Relaxed structures from a DFT study of S on Si's site next to Sb on Si's site in Si (Fd-3m)

They can include metastable forms, forms that only their symmetry keeps from distorting, and reference structures, such as a clean host or a free molecule. Many lattices were held, and may come from another functional. Learned potentials proposed many of the starting structures, and made any amorphous part.

A supercell with the defect (1 S, 1 Sb and 62 Si atoms, charge +1), relaxed in r2SCAN:
64
Lattice="10.8884 0 0 0 0 10.8885 0 -10.8885 0" pbc="T T T"
Si 0.654 -10.207 0.694
Si 3.394 -7.471 0.689
Si 8.831 -7.491 0.686
Si 6.138 -4.783 0.683
Si 0.698 -4.74 0.681
Si 8.861 -2.065 0.674
Si 6.118 -10.101 0.77
Si 3.326 -2.022 0.758
Si 10.196 -8.839 2.044
Si 2.04 -6.108 2.041
Si 4.805 -3.374 2.014
Si 10.215 -3.4 2.046
Si 7.47 -0.711 2.011
Si 4.734 -8.794 2.104
Si 7.478 -6.136 2.053
Si 1.976 -0.669 2.107
Si 3.39 -10.209 3.429
Si 8.828 -10.208 3.385
Si 0.682 -7.484 3.402
Si 6.123 -7.47 3.434
Si 8.856 -4.777 3.391
Si 3.399 -4.739 3.384
Si 0.648 -2.048 3.434
Si 6.128 -2.037 3.414
Si 7.503 -3.409 4.743
Si 2.039 -8.841 4.776
Si 7.483 -8.847 4.757
Si 4.76 -6.119 4.755
Si 10.214 -6.127 4.76
Si 2.036 -3.398 4.757
Si 4.764 -0.679 4.77
Si 10.204 -0.67 4.765
Si 0.697 -10.211 6.142
Si 6.138 -10.216 6.117
Si 3.397 -7.493 6.14
Si 8.862 -7.509 6.111
Si 0.695 -4.776 6.118
Si 6.156 -4.804 6.08
Si 3.411 -2.065 6.112
Si 8.874 -2.059 6.1
Si 4.739 -3.516 7.383
Si 7.565 -0.658 7.409
Si 4.799 -8.854 7.497
Si 10.217 -8.849 7.488
Si 2.034 -6.136 7.495
Si 7.508 -6.143 7.463
Si 10.23 -3.41 7.47
Si 2.072 -0.712 7.502
Si 8.856 -10.214 8.836
Si 0.65 -7.47 8.847
Si 6.128 -7.463 8.842
Si 3.404 -4.782 8.835
Si 8.891 -4.803 8.816
Si 0.67 -2.037 8.846
Si 3.311 -10.101 8.855
Sb 6.018 -1.992 8.955
Si 7.475 -8.851 10.172
Si 1.979 -8.793 10.238
Si 4.762 -6.121 10.211
Si 10.216 -6.12 10.209
Si 7.589 -3.517 10.235
Si 2.07 -3.375 10.168
Si 10.202 -0.679 10.209
S 4.222 -0.104 10.749

A supercell with the defect (1 S, 1 Sb and 62 Si atoms, charge +1), relaxed in HSE06:
64
Lattice="10.8884 0 0 0 0 10.8885 0 -10.8885 0" pbc="T T T"
Si 0.657 -10.208 0.693
Si 3.395 -7.472 0.689
Si 8.831 -7.492 0.686
Si 6.14 -4.782 0.68
Si 0.699 -4.74 0.681
Si 8.86 -2.066 0.672
Si 6.116 -10.103 0.769
Si 3.33 -2.021 0.754
Si 10.198 -8.84 2.044
Si 2.041 -6.109 2.041
Si 4.807 -3.375 2.013
Si 10.216 -3.399 2.046
Si 7.47 -0.714 2.012
Si 4.735 -8.793 2.104
Si 7.479 -6.137 2.053
Si 1.979 -0.67 2.105
Si 3.39 -10.209 3.428
Si 8.827 -10.209 3.385
Si 0.682 -7.484 3.403
Si 6.122 -7.469 3.435
Si 8.856 -4.777 3.39
Si 3.4 -4.738 3.383
Si 0.648 -2.047 3.434
Si 6.127 -2.038 3.415
Si 7.503 -3.41 4.743
Si 2.039 -8.841 4.775
Si 7.483 -8.847 4.756
Si 4.758 -6.118 4.755
Si 10.214 -6.127 4.76
Si 2.037 -3.397 4.756
Si 4.764 -0.679 4.77
Si 10.203 -0.67 4.766
Si 0.697 -10.213 6.143
Si 6.139 -10.218 6.118
Si 3.398 -7.494 6.141
Si 8.862 -7.509 6.111
Si 0.696 -4.777 6.117
Si 6.156 -4.804 6.081
Si 3.413 -2.066 6.113
Si 8.873 -2.061 6.1
Si 4.743 -3.513 7.387
Si 7.561 -0.664 7.413
Si 4.802 -8.854 7.496
Si 10.217 -8.849 7.488
Si 2.034 -6.136 7.495
Si 7.509 -6.143 7.462
Si 10.231 -3.411 7.469
Si 2.071 -0.715 7.502
Si 8.855 -10.216 8.835
Si 0.649 -7.469 8.848
Si 6.128 -7.463 8.843
Si 3.405 -4.781 8.834
Si 8.89 -4.804 8.815
Si 0.668 -2.038 8.846
Si 3.312 -10.103 8.854
Sb 6.012 -1.988 8.96
Si 7.475 -8.851 10.171
Si 1.98 -8.792 10.236
Si 4.763 -6.12 10.211
Si 10.215 -6.119 10.21
Si 7.586 -3.512 10.229
Si 2.07 -3.375 10.166
Si 10.202 -0.678 10.209
S 4.21 -0.091 10.761

A supercell with the defect (1 S, 1 Sb and 62 Si atoms, charge +1), relaxed in PBEsol:
64
Lattice="10.8884 0 0 0 0 10.8885 0 -10.8885 0" pbc="T T T"
Si 0.658 -10.211 0.696
Si 3.4 -7.481 0.684
Si 8.833 -7.49 0.687
Si 6.143 -4.784 0.682
Si 0.707 -4.737 0.678
Si 8.867 -2.074 0.667
Si 3.339 -2.025 0.744
Si 6.134 -10.104 0.768
Si 10.199 -8.84 2.042
Si 2.047 -6.113 2.034
Si 4.812 -3.373 2.009
Si 10.22 -3.403 2.046
Si 7.479 -0.719 2.006
Si 4.736 -8.801 2.104
Si 7.477 -6.141 2.055
Si 1.977 -0.679 2.107
Si 3.389 -10.213 3.426
Si 8.826 -10.208 3.381
Si 0.685 -7.483 3.398
Si 6.119 -7.469 3.44
Si 8.858 -4.78 3.388
Si 3.399 -4.734 3.375
Si 0.64 -2.046 3.442
Si 6.13 -2.034 3.414
Si 7.506 -3.41 4.739
Si 7.481 -8.851 4.755
Si 2.041 -8.841 4.772
Si 4.754 -6.109 4.758
Si 10.216 -6.128 4.759
Si 2.036 -3.4 4.754
Si 4.764 -0.678 4.77
Si 10.194 -0.665 4.774
Si 0.702 -10.212 6.141
Si 6.141 -10.221 6.12
Si 3.397 -7.493 6.139
Si 8.869 -7.517 6.105
Si 0.699 -4.78 6.117
Si 6.163 -4.801 6.081
Si 3.418 -2.074 6.107
Si 8.864 -2.063 6.109
Si 4.749 -3.51 7.394
Si 7.544 -0.673 7.431
Si 4.804 -8.851 7.493
Si 10.22 -8.854 7.489
Si 2.033 -6.142 7.496
Si 7.515 -6.149 7.456
Si 10.235 -3.41 7.467
Si 2.077 -0.72 7.492
Si 8.854 -10.219 8.833
Si 3.313 -10.106 8.839
Si 6.13 -7.459 8.841
Si 3.406 -4.784 8.83
Si 8.888 -4.8 8.806
Si 0.669 -2.033 8.843
Si 0.644 -7.47 8.85
Sb 5.964 -1.959 9.011
Si 1.98 -8.8 10.236
Si 7.481 -8.848 10.167
Si 4.762 -6.12 10.212
Si 10.211 -6.111 10.212
Si 7.581 -3.51 10.226
Si 2.075 -3.373 10.157
Si 10.203 -0.677 10.209
S 4.173 -0.046 10.799

A supercell with the defect (1 S, 1 Sb and 62 Si atoms, charge +1), relaxed in RPBE:
64
Lattice="10.8884 0 0 0 0 10.8885 0 -10.8885 0" pbc="T T T"
Si 0.658 -10.21 0.695
Si 3.397 -7.475 0.686
Si 8.833 -7.49 0.687
Si 6.143 -4.784 0.681
Si 0.703 -4.738 0.679
Si 8.865 -2.07 0.669
Si 6.134 -10.099 0.771
Si 3.332 -2.03 0.753
Si 10.198 -8.84 2.043
Si 2.043 -6.111 2.037
Si 4.811 -3.377 2.012
Si 10.218 -3.402 2.046
Si 7.477 -0.716 2.009
Si 4.735 -8.796 2.104
Si 7.478 -6.139 2.054
Si 1.976 -0.675 2.108
Si 3.39 -10.211 3.427
Si 8.828 -10.209 3.382
Si 0.684 -7.484 3.4
Si 6.122 -7.469 3.438
Si 8.857 -4.778 3.388
Si 3.401 -4.737 3.378
Si 0.643 -2.048 3.44
Si 6.129 -2.035 3.413
Si 7.505 -3.409 4.74
Si 7.482 -8.851 4.755
Si 2.04 -8.842 4.774
Si 4.757 -6.113 4.757
Si 10.215 -6.128 4.759
Si 2.036 -3.4 4.754
Si 4.764 -0.679 4.769
Si 10.197 -0.668 4.772
Si 0.699 -10.213 6.142
Si 6.14 -10.219 6.118
Si 3.397 -7.493 6.139
Si 8.866 -7.514 6.106
Si 0.698 -4.779 6.117
Si 6.161 -4.802 6.08
Si 3.415 -2.07 6.107
Si 8.867 -2.062 6.107
Si 4.745 -3.512 7.388
Si 7.55 -0.668 7.425
Si 4.804 -8.852 7.492
Si 10.218 -8.852 7.488
Si 2.032 -6.14 7.496
Si 7.512 -6.147 7.458
Si 10.233 -3.41 7.468
Si 2.073 -0.718 7.494
Si 8.856 -10.218 8.833
Si 3.31 -10.101 8.838
Si 0.646 -7.469 8.849
Si 6.13 -7.461 8.841
Si 3.406 -4.784 8.831
Si 8.889 -4.801 8.808
Si 0.67 -2.035 8.844
Sb 5.973 -1.963 9
Si 1.979 -8.796 10.236
Si 7.482 -8.848 10.168
Si 4.763 -6.121 10.211
Si 10.212 -6.114 10.211
Si 7.584 -3.512 10.228
Si 2.073 -3.377 10.161
Si 10.203 -0.678 10.209
S 4.187 -0.064 10.785
